First-principles data

formula	case	theory	remark	result
Si(100)(2×1)-H, one H atop each dimer atom	etch step H2O2(g) → H2O (near the surface, with no covalent bond to it) + O (on its neighbour Si and the site's own Si), with the surface's Si-Si (the named bond) parted (the first reaction of H2O2 near the Si-Si back bond of (*Si)2Si(OH)2; once the site has reacted with 1 H2O), 1.18 nm² cell	r2SCAN+rVV10	-	zero-point energy correction to the activation barrier, relative to the adsorbed state -0.05 eV; ΔZPE of the transition state relative to the separated reactants 0.04 eV; zero-point energy change upon adsorption prior to reaction 0.09 eV; difference in zero-point vibrational energy between the product and the separated reactants 0.07 eV
OH-terminated α-cristobalite SiO2(101), 4.9 single SiOH/nm²	reaction O-HfCl3* + H2O + H2O → O-HfCl2(OH)* + HCl + H2O (co-reactant's ligand exchange; following O-H* + HfCl4 → O-HfCl3* + HCl; the grafted Hf is bonded to one O and one OH of the surface), 1.63 nm² cell	r2SCAN+rVV10	the saddle may be that of another motion	ΔZPE‡ (transition state minus adsorbed state) -0.14 eV; ZPE(TS) − ZPE(separated reactants) 0.10 eV